Computed values

DFT-PBE gives the (100) facet of Nb-W compound NbW2 [I4/mmm, no. 139] (8.0-Å-thick slab) a work function of 4.04 eV.
DFT (LDA) gives the (001) surface of IrCoSi2 [P21] (9.2 Å film) (remark: doubtful: it includes the strain energy of another functional's geometry) a surface energy of 2.12 J/m².
DFT-PBEsol gives yttrium lutetium oxide (YLuO3) [R3c, no. 161] an electron effective mass of 0.44 electron masses.
DFT-r2SCAN gives the (11-20) facet of La-Y-Al compound LaYAl6 [P-6m2, no. 187] (6.4-Å-thick slab) a theoretical band gap of 0.00 eV.
rVV10 predicts that a neutral In-site vacancy in Ge2InSbTe5 [P3m1, no. 156] (36-atom supercell) (remark: doubtful) has a density of states within about 0.4 eV of the Fermi level of 0.374 states/eV per atom.
SevenNet-l3i5 (machine-learned potential) predicts that neutral antisite Fe on the Cr sublattice in iron chromium sulfide (FeCr2S4) [Fd-3m, no. 227] (28-atom host supercell, chemical potentials taken from the elemental phases) has a formation energy of 0.73 eV.
HSE06@PBE predicts that the (010) surface of monoclinic ZrO2 [P21/c] (5.2 Å film) has an ionization energy of 5.09 eV.
DFT-PBE gives indium gallium nitride (In2GaN3) [Cmc21, no. 36] a volume of 14.5 Å³ per atom.
PET-MAD-S 1.6 (machine-learned potential) predicts that neutral antisite As on the Sb sublattice (site 2 of 4) in AlGaInSb2As [Pm, no. 6] (24-atom host supercell, chemical potentials taken from the elemental phases) has a formation energy of -0.43 eV.
SevenNet-0 (machine-learned potential) gives Ga incorporated on the Si sublattice (next to 1 Ge and 3 Si) in ordered Si0.5Ge0.5 [R3m, no. 160] (+0.5% biaxial strain in the (0001) plane (cubic {111}), 1 in 16 substituted) a substitution energy of 0.15 eV.
DFT-PBE predicts that a (001) film of MoPt (about 10 Å thick ({10-10} on the underlying hexagonal axes), with Ir for the outermost Pt) has a density of states within about 0.2 eV of the Fermi level of 0.810 states/eV per atom.
DFT-r2SCAN predicts that the Ru-Co compound Ru4Co3 [R-3m, no. 166] has a density of states within about 0.2 eV of the Fermi level of 1.161 states/eV per atom, a spin polarisation near the Fermi level of -12.23 % and a largest spin moment on one atom of 1.932 μB.
DFT (LDA) gives a neutral O vacancy in MgO [Fm-3m] (54-atom cell) a mean outward shift of the defect site's first shell of neighbours of 0.010 Å and a largest shift of a host atom of 0.010 Å.
PET-OMAD-S (machine-learned potential) gives the (110) facet of rubidium sodium titanium fluoride (RbNaTiF6) [F-43m, no. 216] (12.0-Å-thick slab) a surface energy of 0.29 J/m².
DFT-PBEsol gives the (110) facet of Ti-Ru-Ni-Ga compound TiRuNiGa [P4mm, no. 99] (6.5-Å-thick slab) a work function of 4.67 eV.
DFT (LDA) gives a neutral Se vacancy (site 2 of 4) in Pb2SnSe3 [P2/m] (24-atom cell, from the pure elements) (remark: doubtful) a formation energy of 2.17 eV.
DFT-r2SCAN gives a neutral H interstitial in MgCdS2 [I-42d] (32-atom cell) a largest shift of a host atom of 0.381 Å.
DFT-PBE gives L12 FeNi3(111) surface [Pm-3m, no. 221] (8.2-Å-thick slab) a density of states within about 0.2 eV of the Fermi level of 0.857 states/eV per atom, a spin polarisation near the Fermi level of -68.55 % and a largest spin moment on one atom of 2.958 μB.
r²SCAN+D3(BJ) predicts that In incorporated on the Sn sublattice (site 5 of 5) in SnSSe [P3m1, no. 156] (with 20% indium) has a lattice constant a of 3.725 Å, a lattice constant c of 30.56 Å, a mean distance from the doped site to its 6 nearest neighbours of 2.724 Å and a change in volume per atom of -0.465 %.
AM05 predicts that barium magnesium selenide (BaMgSe2) [R-3m, no. 166] has a theoretical widest gap near the Fermi level of 1.925 eV and a theoretical gap between filled and empty levels of 1.925 eV.
DFT-PBEsol gives a neutral Ti vacancy in TiTa3Al2C2 [P3m1] (32-atom cell) a density of states within about 0.4 eV of the Fermi level of 0.338 states/eV per atom.
DFT-r2SCAN gives I substituting for Se (site 5 of 5) in CdZn4Se5 [Cm] (1 in 15) (remark: doubtful: the moment doesn't fit the electron count, so bands are partly filled on this k-mesh) a net spin moment of the cell of 0.556 μB and a largest spin moment on one atom of 0.023 μB.
r²SCAN+D3(BJ) gives a free-standing 2D crystal of MoSSe [P3m1, no. 156] (2L) a mean distance to the nearest neighbour of 2.446 Å, a height between the outermost atoms of 9.663 Å and a mean spacing of the layers of 6.508 Å.
DFT-PBEsol gives ordered Sn0.75Ge0.25O2 [I-42m, no. 121] a formation energy of -1.66 eV per atom.
DFT (LDA) predicts that the Ni-Cu-Au compound Ni2Cu3Au3 [P2/m, no. 10] has a formation energy of 0.02 eV per atom.
PET-OMAD-S (machine-learned potential) predicts that the (010) surface of SrSnO2 [P21/m] (8.9 Å film) has a surface energy of 0.49 J/m².
In the lab, the (110) surface of GaAs (F-43m) shows a surface energy of 0.86 J/m² (zinc-blende, (110) face). LAK gives zincblende gallium arsenide(110) surface [F-43m, no. 216] (10.1-Å-thick slab) (remark: doubtful: it includes the strain energy of another functional's geometry) a surface energy of 0.71 J/m².
PET-MAD-S 1.6 (machine-learned potential) gives the (11-20) surface of Al2CS [R3m] (8.6 Å film) a surface energy of 1.29 J/m².
PBE+D3(BJ) predicts that Zr2SSe2Te [Pm, no. 6] has a volume of 25.2 Å³ per atom.
DFT-r2SCAN predicts that a neutral Cu interstitial in Si3Ge [P-4m2] (32-atom cell) has a largest shift of a host atom of 0.048 Å.
CHGNet 0.3.0 (machine-learned potential) predicts that the (010) facet of sodium manganese chloride (Na2MnCl4) [Pbam, no. 55] (11.8-Å-thick slab) has a surface energy of 0.18 J/m².
DFT-r2SCAN gives neutral antisite As on the Al sublattice in Al3GaAs3Sb [R3m, no. 160] (32-atom host supercell, chemical potentials taken from the elemental phases) a formation energy of 2.27 eV.